Simulation summary

Compound; Space group; Functional; Result
trigonal intermetallic BaCaAu2Sn2; #164; DFT (r2SCAN); "volume-normalized absorption cross section of a small nanosphere in water (400–700 nm) 17 μm²/μm³; volume-normalized absorption cross section of a small nanosphere in water (700–1350 nm) 6.8 μm²/μm³"
tetragonal intermetallic La2PdZn3Al4; #115; DFT (r2SCAN); "n(Zn 3d) per atom summed over filled states 9.9; occupied Zn 3d band center relative to the Fermi level -7.51 eV; n(Al 3p) per atom summed over filled states 2.6; occupied Al 3p band center relative to the Fermi level -2.63 eV"
RbRuAsO6; P312; DFT (r2SCAN); "mean atoms-in-molecules (AIM) basin volume for Rb 27.1 Å^3; mean atoms-in-molecules (AIM) basin volume for Ru 9.9 Å^3; mean atoms-in-molecules (AIM) basin volume for As 6.5 Å^3; mean atoms-in-molecules (AIM) basin volume for O 15.0 Å^3"
tetragonal intermetallic Sr2Pd4InSn3; #115; DFT (r2SCAN); "Fermi-level DOS projected onto Sr 4d orbitals (per eV per Sr atom) 0.51; Fermi-level DOS projected onto Pd 4d orbitals (per eV per Pd atom) 0.25; Fermi-level DOS projected onto In 5s orbitals (per eV per In atom) 0.055; Fermi-level DOS projected onto In 5p orbitals (per eV per In atom) 0.59; Fermi-level DOS projected onto Sn 5s orbitals (per eV per Sn atom) 0.053; Fermi-level DOS projected onto Sn 5p orbitals (per eV per Sn atom) 0.62"
monoclinic Ca2YNbO6 (calcium yttrium niobium oxide); #7; r2SCAN+SOC; "energy separation of the spin-split valence bands 0.00 meV; SOC-induced conduction-band spin splitting 18 meV; conduction band spin splitting parameter αc 0.29 eV Å"
Dy5C2Br9; P21/c; r2SCAN+rVV10 shifted to the HSE06 gap; "principal refractive index at 589 nm (axis inclined 54° to c) 2.23; refractive index along the b axis at 589 nm 2.32; refractive index at 589 nm in a direction 23° from the a axis 2.32"
monoclinic C12H12FeO6; #14; r2SCAN+rVV10 shifted to the HSE06 gap; "n(0) 2.76; high-frequency dielectric constant ε∞ 7.63; optical anisotropy Δn in the long-wavelength limit 2.229; 589 nm birefringence 1.612; lowest photon energy with direct absorption coefficient α_dir ≥ 1 μm⁻¹ 1.28 eV; calculated E_onset − Eg 0.04 eV"
Ta3SiN; Cmcm; DFT (r2SCAN); "real part ε1 of the complex permittivity for 633 nm light -1.1; dielectric loss factor ε″ at 633 nm wavelength 22"